Simulation summary

compound & system & method & remark & log10 of the net rate per site in s⁻¹ at 150 °C, for this reaction in the absence of competing ones & log10 of the net rate per site in s⁻¹ at 250 °C, for this reaction in the absence of competing ones & log10 of the net rate per site in s⁻¹ at 350 °C, for this reaction in the absence of competing ones & log10 of the net rate per site in s⁻¹ at 450 °C, for this reaction in the absence of competing ones \\
\hline
distorted bare cubic TaN(100) surface & reaction Mo(C6H6)2 → C12H11Mo* + H* (by C-H scission, on the surface's metal atoms), 1.54 nm² surface unit cell, gas-phase pressure of 10 Pa & transition-state theory on rev-vdW-DF2//r2SCAN+rVV10 & this method missed its lab check on sticking probabilities; a lower, reacted state exists; a structure isn't fully relaxed; its electronic state is in doubt; the ideal slab's distortion is peculiar to this cell; the saddle may be that of another motion; with estimated vibrations & -10.7 & -8.9 & -7.5 & -6.6 \\
O-covered TiN(111) (1 ML O in the sites the next N layer would occupy), 1/3 of the O carrying H & reaction Ru(C6H6)(chd) → Ru(C6H6)* + chd (Ru(C6H6)(chd) = (benzene)(1,3-cyclohexadiene)ruthenium), 0.93 nm² surface unit cell, gas-phase pressure of 10 Pa & transition-state theory on rev-vdW-DF2//r2SCAN+rVV10 & this method missed its lab check on sticking probabilities; a structure isn't fully relaxed; crowded by its periodic images; its electronic state is in doubt; with estimated vibrations & -24.1 & -19.6 & -16.5 & -14.2 \\